r²SCAN predicts that an Al5PAs3Sb(11-20) slab (R3m, #160) (4.0 Å thick film) has an ionization potential of 5.88 eV.